Computed values

With r2SCAN+U, we obtain for CuZnGe2O6 [C2/c, no. 15] an average spin moment per Cu atom including induced moments of 1 μB.
With r2SCAN+U, we obtain for Na2Fe3Cl8 [R-3, no. 148] a calculated rate of change of the minimum vertical gap with the natural logarithm of volume of 0.57 eV, a logarithmic derivative of the magnetic moment with respect to volume of 0.00 and a bulk modulus of 28.1 GPa.
With r2SCAN, we obtain for VRh6Zn [P4/mmm, no. 123] a bulk elastic modulus of 249 GPa.
With r2SCAN+rVV10, we obtain for C20H30N2O6P2 [P-1] an occupation n_2p per C atom of 2.9, a DOS-weighted average of E − E_VBM over occupied C 2p states of -4.51 eV, an occupation n_1s per H atom of 0.7, a DOS-weighted average of E − E_VBM over occupied H 1s states of -4.86 eV, an occupation n_3p per P atom of 1.3 and a DOS-weighted average of E − E_VBM over occupied P 3p states of -5.50 eV.
Calculations on Y2Ag4Al3 [Fmmm, no. 69] with r2SCAN yield a ρλ along the worst axis of 21.9 ×10⁻¹⁶ Ω m².
With HSE06, we obtain for Cs4MnAs2S8 [P-1, no. 2] a calculated minimum vertical gap between the valence and conduction bands of 2.91 eV.
With r2SCAN, we obtain for Pt3Ge2Si2 [C2/m] a ρλ along the worst axis of 30.8 ×10⁻¹⁶ Ω m².
Calculations on HfSnS4 [P2/m, no. 10] with HSE06 yield a calculated minimum vertical gap between the valence and conduction bands of 1.63 eV, a calculated Eg (with SOC) of 0.82 eV and a calculated minimum vertical band gap in the presence of SOC of 1.61 eV.
Calculations on GeSi [Pmma] with r2SCAN yield a B/G ratio of 1.35, a longitudinal wave speed cL of 6.55 km s⁻¹, a vt of 4.00 km s⁻¹, an average sound velocity of 4.42 km s⁻¹, a Debye temperature TD of 474 K and a minimum lattice thermal conductivity κ_min of 1.1 W/m-K.
With r2SCAN+rVV10, we obtain for La4SnAs2Te [P2/m, no. 10] a plasma frequency ωp of 1.73 eV, a root-mean-square Fermi velocity of 4.00 ×10⁵ m/s, a resistivity–mean free path product (ρλ) of 69.8 ×10⁻¹⁶ Ω m², a lowest free-carrier plasma energy of 1.42 eV, a largest principal plasma frequency of 1.93 eV and a product of resistivity and electron mean free path along the most favourable axis of 50.8 ×10⁻¹⁶ Ω m².
With r2SCAN, we obtain for Na2(UO2)3(P2O7)2 [P-1, no. 2] a ⟨q_Bader⟩(Na) of 0.91 e, a ⟨q_Bader⟩(U) of 3.13 e, a ⟨q_Bader⟩(P) of 3.89 e and a ⟨q_Bader⟩(O) of -1.34 e.
With r2SCAN+rVV10, we obtain for C16H30N2NiO10 [P-1, no. 2] an occupation n_2p per C atom of 2.7, a DOS-weighted average of E − E_VBM over occupied C 2p states of -6.14 eV, an occupation n_2p per O atom of 4.7 and a DOS-weighted average of E − E_VBM over occupied O 2p states of -4.76 eV.
Calculations on cubic antiperovskite Ca3PN with r2SCAN yield a me* (DOS) of 0.67 m_e, an effective conduction band density of states (300 K) of 1.4e+19 cm⁻³, an energy separation between the two lowest conduction bands of 0.00 eV, an effective mass of a hole (m*h) of 0.45 m_e, a valence-band density-of-states effective mass of 0.85 m_e and a VB effective density of states at 300 K of 2e+19 cm⁻³.
With r2SCAN, we obtain for Ti5Si2P2 [Cmce, no. 64] a CIE 1976 lightness of 73, an a* coordinate in CIELAB color space of 3, a CIELAB b* of 1 and a C* value in CIELAB color space of 3.
Calculations on the 193Ir Mössbauer spectrum of Hf3IrSi3 [C2/m, no. 12] with r2SCAN yield a δIS (Ir, rel. to Ir metal) of 0.24 mm/s.
With r2SCAN, we obtain for scheelite-type hafnium germanate a VB1–VB2 splitting of 0.00 eV.